single Mn atom adsorbed at the B step edge (triangular microfacet) of Re(0001)
functional: r2SCAN+rVV10
minimum Re distance at the step's foot: 2.64 angstrom
AIM atomic charge at the step's foot: 0.55 e
unsigned Hirshfeld atomic spin moment at the foot of the step: 4.30 μ_B